1. Hg3Sb2I2 in #2: LDA minimum optical phonon frequency ω_min at the Γ point (imaginary modes negative) 18.51 cm^-1
2. Hf2NbCN2 in #44: SevenNet-l3i5 (machine-learned potential) minimum optical phonon frequency ω_min at the Γ point (imaginary modes negative) 107.3 cm^-1
3. GeS2 in #152, +1.5% biaxial strain in the (0001) plane, other dimensions held: HSE06 minimum optical phonon frequency ω_min at the Γ point (imaginary modes negative) 45.30 cm^-1
4. TiCrMo in Imma: HSE06 minimum optical phonon frequency ω_min at the Γ point (imaginary modes negative) 176.4 cm^-1
5. ordered Si0.5Ge0.3Sn0.2 in #160: PET-OMat-S (machine-learned potential) minimum optical phonon frequency ω_min at the Γ point (imaginary modes negative) 38.37 cm^-1
6. LiCd2GaSe4 in #82: PBEsol minimum optical phonon frequency ω_min at the Γ point (imaginary modes negative) 47.93 cm^-1
7. W2MoGeC4 in P3m1, +1% biaxial strain in the (11-20) plane, other dimensions held: PBEsol minimum optical phonon frequency ω_min at the Γ point (imaginary modes negative) 50.06 cm^-1
8. BaMn2P2 in #164: r2SCAN (remark: doubtful: it relaxed to a cell whose proportions differ from the given one's by over 8%) minimum optical phonon frequency ω_min at the Γ point (imaginary modes negative) 93.98 cm^-1